{"formula": "gaseous Ag(MeCp)⁺", "case": "doublet, cation of: (methylcyclopentadienyl)silver", "xc": "ωB97X-D3(BJ)", "charge on the Ag atom from Hirshfeld population analysis (HPA) [e]": 0.61, "Hirshfeld charge q(MeCp) [e]": 0.39, "Hirshfeld spin population ρ_spin(Ag)": 0.02, "Hirshfeld spin population on the MeCp ligand": 0.98}